DFT-HSE06 run on Fe2CrCSn (P4/mmm) finished: electronic density of states near the Fermi level (within about 0.2 eV) = 0.367 states/eV per atom, electron spin polarization in an energy window around EF = -2.83 %, max. atomic spin moment ms = 3.211 μB
DFT-PBEsol run on YCuS2 (C2/m) finished: formation energy = -1.45 eV/atom
SCAN run on CoTeCl (P21/m) finished: effective mass of electrons = 0.85 m_e
MACE-MPA-0 (machine-learned potential) run on In4Sb3Se (Cmmm) finished: formation energy = -0.11 eV/atom
DFT-r2SCAN run on Pb2Ge3C (Cm), at 4 GPa finished: unit cell dimension a = 13.19 angstrom, unit-cell parameter b = 3.974 angstrom, c = 5.728 angstrom, ρ = 7.862 g/cm3, nearest-neighbor distance averaged over all atoms = 2.233 angstrom, smallest first-neighbour distance of lead = 2.282 angstrom
DFT-HSE06 run on TiRuSi (Pnma), [010] axis strained uniaxially by +2% finished: strain energy Es = 3.659 meV per atom, uniaxial stress (+ tensile, − compressive) = 4.274 GPa
PET-MAD-S 1.6 (machine-learned potential) run on ordered Si0.5Ge0.5 (P-6m2), (10-10) in-plane biaxial strain of +0.75% finished: strain energy Es = 1.417 meV per atom, mean in-plane normal stress in the tension-positive convention = 1.315 GPa
DFT-HSE06 run on Mo3VSe3Te5 (P3m1), at 6 GPa finished: calculated electronic band gap = 0.00 eV
DFT-HSE06 run on Cu2MgGeTe4 (I-4) finished: effective mass of electrons = 0.23 m_e
BEEF-vdW run on Ca2PdIrIn (Pnma) finished: calculated electronic band gap = 0.00 eV
r2SCANh run on AgAlSiTe2Se2 (P1) (remark: doubtful: it includes the strain energy of another functional's geometry) finished: ΔE relative to the C2 ordered structure (100% unlike pairs) = 9.382 meV per atom
PET-OMat-S (machine-learned potential) run on PdAu5Cu4 (Cmmm) finished: Voigt–Reuss–Hill shear modulus = 31.92 GPa, Hill Young's modulus EH = 89.04 GPa, Poisson's ratio (Hill) = 0.395, polycrystalline longitudinal elastic wave velocity vl = 3.537 km/s, polycrystalline transverse sound velocity = 1.475 km/s, Debye temperature ΘD from the average sound velocity = 200.4 K
DFT-HSE06 run on LaCo2B2 (I4/mmm) (remark: doubtful: it includes the strain energy of another functional's geometry) finished: formation energy = -0.29 eV/atom
AK13 run on Cu2CdGeSeS3 (P1), P1 order with 50% unlike pairs finished: calculated electronic band gap = 0.89 eV
LAK run on Ag7Sn2 (P-3m1) finished: electronic density of states near the Fermi level (within about 0.2 eV) = 0.210 states/eV per atom
DFT-HSE06 run on Cu2CdGeS3Te (Cm) finished: calculated electronic band gap = 1.31 eV
DFT-HSE06 run on Ni2PbGa2 (P63/mmc), on the lattice of Pt2PbGa2 finished: calculated electronic band gap = 0.00 eV
DFT-PBEsol run on Ru2FeNiAl4 (P4mm) finished: lowest q = 0 optical phonon frequency ν_opt (minus sign if imaginary) = 113.1 1/cm
DFT-PBEsol run on In5BP6 (C2/m), external pressure of 5 GPa finished: largest In–ligand distance in the first coordination shell = 2.759 angstrom, (V − V0)/V0 = -5.976 %
DFT-HSE06 run on Ni3Co3Ga2 (Pmmm), +1.2% biaxial strain in the (001) plane (remark: doubtful: it relaxed to a cell whose proportions differ from the given one's by over 8%) finished: magnetic moment = 0.86 μ_B/atom
DFT-PBEsol run on Cd2LaAuTe4 (P2/m) finished: electronic density of states near the Fermi level (within about 0.2 eV) = 0.259 states/eV per atom
DFT-r2SCAN run on Mn3As (P6322) (remark: not the ground state; doubtful) finished: volume = 18.9 Å3/atom
DFT-HSE06 run on Mg4Co8Al3Si (Pm-3m), on the lattice of Mg4Rh8Al3Si (remark: doubtful) finished: electronic density of states near the Fermi level (within about 0.4 eV) = 0.248 states/eV per atom
evGW0@PBEsol run on Ge2SnSiO8 (Pmmm), +2% uniaxial strain along [001] finished: calculated Eg^dir = 3.910 eV
DFT-PBEsol run on cubic PuAl3, (001) in-plane biaxial strain of +1.5% finished: electronic density of states near the Fermi level (within about 0.4 eV) = 1.102 states/eV per atom, highest zone-center phonon frequency of the computed cell = 287.4 1/cm, strain energy Es = 4.729 meV per atom, mean in-plane normal stress in the tension-positive convention = 2.554 GPa
DFT-HSE06 run on TiNb4C4 (I4/m) finished: calculated electronic band gap = 0.00 eV
DFT-r2SCAN run on CoNi2Pd (P4/mmm) finished: magnetic moment = 0.91 μ_B/atom
DFT-PBEsol run on Zn4Hg3Se3Te4 (R3m), (0001) in-plane biaxial strain of -1% finished: strain energy Es = 1.568 meV per atom, mean in-plane normal stress in the tension-positive convention = -0.838 GPa
PET-OMat-S (machine-learned potential) run on Cs2PdS2 (Cmc21) finished: volume = 31.0 Å3/atom
MS0 run on ZrHfCrC (P-6m2) finished: magnetic moment = 0.30 μ_B/atom
WC run on CsAuC2 (P42/mmc) (remark: doubtful: it includes the strain energy of another functional's geometry) finished: formation energy = 0.22 eV/atom
vdW-DF-C09 run on PbMnWO6 (P312) finished: magnetic moment = 0.33 μ_B/atom